{"compound": "zinc-blende CdS", "space_group": "F-43m", "system": "interstitial As, with the pure elements as reservoirs", "method": "HSE06", "remark": "a lower state may be missing; not checked against measurements", "defect formation energy at mid-gap [eV]": 2.65, "stable charge state q at midgap EF [e]": 1, "ΔEf(q = +1) with the Fermi energy at the VBM [eV]": 1.59, "ΔEf(q = 0) with the Fermi energy at the VBM [eV]": 3.15}
{"compound": "ZB indium monoarsenide", "system": "manganese replacing indium (MnIn), with the pure elements as reservoirs", "method": "HSE06", "remark": "a hybrid suits this metal reservoir poorly; not checked against measurements", "defect formation energy at mid-gap [eV]": 0.06, "stable charge state q at midgap EF [e]": -1, "ΔEf(q = 0) with the Fermi energy at the VBM [eV]": 0.14, "ΔEf(q = -1) with the Fermi energy at the VBM [eV]": 0.27}